Calculated properties

## B2 zirconium cobalt (111), top layer Zr, then Co
r2SCAN results
WF: 2.78 eV

## C40 tantalum digermanide (0001), top layer TaGe2, then TaGe2
r2SCAN results
WF: 4.43 eV

## Sm3Tl5 (110) [No. 63], top layer Tl, then Sm
r2SCAN results
WF: 3.80 eV

## CsCl-type tin telluride (110), top layer SnTe, then SnTe
r2SCAN+rVV10 results
WF: 4.55 eV
measured: SnTe (Fm-3m): work function 5.1 eV (8e+20 carriers per cm³, p-type, from Al-Al2O3-SnTe junction, tunnelling)

## AsFeTa (001) [No. 62], top layer Fe, then As
r2SCAN results
WF: 4.09 eV

## Al2Ce3I2 (20-1) [No. 12], top layer I, then Ce
r2SCAN+rVV10 results
WF: 2.65 eV

## Ba3BiO (110) [No. 221], top layer half a layer of Ba, then BaBiO
r2SCAN+rVV10 results
WF: 2.56 eV

## Ba2Cu2IrO6 (10-11) [No. 166], top layer Cu, then BaO3
r2SCAN results
WF: 4.08 eV

## platinum digermanide (PtGe2) [No. 58], (110)-oriented surface, top layer Ge, then Ge and 2 Pt
r2SCAN results
WF: 4.44 eV

## Rh4Sn3Sr2Y (001) [No. 115], top layer Sr, then Sn
r2SCAN results
WF: 1.87 eV

## Ag2GaMg (111) [No. 225], top layer Ag, then Ga
r2SCAN results
WF: 3.89 eV

## La2OSc2Sn2 (103) [No. 139], top layer ScO, then Sn
r2SCAN results
WF: 3.16 eV

## Y5Al4 [C2/m], (001) surface, ending in Al over Y
r2SCAN results
WF: 3.38 eV

## Bi4La2Rh (100) [No. 115], top layer LaBi2, then LaRhBi2
r2SCAN+rVV10 results
WF: 3.86 eV

## Ba2CoGa6Rh (10-11) [No. 166], top layer Ga, then 2 Ga
r2SCAN results
WF: 3.31 eV

## C15 Fe2Zr (100), top layer half a layer of Zr, then 2 Fe
r2SCAN results
WF: 3.69 eV

## CsF6Ni2 (111) [No. 227], top layer 3 F, then 3 Ni
r2SCAN results
WF: 6.42 eV

## In6LaNi3 (001) [No. 59], top layer half a layer of La, then In
r2SCAN results
WF: 3.36 eV

## RhSmZn (001) [No. 62], top layer Sm, then Rh
r2SCAN results
WF: 2.88 eV

## Cr3MgO24S6 (01-12) [No. 146], top layer O (out of 3 O), then O and O
r2SCAN results
WF: 8.00 eV

## CPV2 MAX phase (0001), top layer P, then V
r2SCAN results
WF: 6.26 eV

## Au2Zr (001) [No. 139], top layer Au, then Zr
r2SCAN results
WF: 5.14 eV

## Al3CeNi2 (10-11) [No. 191], top layer Ni, then Al
r2SCAN results
WF: 4.33 eV

## Al8Cu4Nd (100) [No. 139], top layer half a layer of Al, then NdAl4
r2SCAN results
WF: 3.99 eV

## CuGa4PdSr2 (100) [No. 38], top layer half a layer of Ga, then Ga and SrCu
r2SCAN results
WF: 4.34 eV

## Ca8In3 (001) [No. 2], top layer 2 Ca, then Ca
r2SCAN results
WF: 2.66 eV

## ZrSb [Cmcm], (001) surface, ending in Sb over Zr
r2SCAN results
WF: 4.72 eV

## Ti3Ni4Sb4 [I-42m], (110) surface, ending in TiNi2Sb2 over Ni
r2SCAN results
WF: 4.32 eV

## InRhU (11-21) [No. 189], top layer 2 Rh, then 2 U
r2SCAN results
WF: 3.41 eV

## AuLaZn3 (110) [No. 63], top layer Au, then La
r2SCAN results
WF: 3.57 eV

## GaHfIrRu (110) [No. 216], top layer GaHfIrRu, then GaHfIrRu
r2SCAN results
WF: 4.45 eV

## IrNiO4 (110) [No. 65], top layer half a layer of Ni, then O
r2SCAN results
WF: 5.18 eV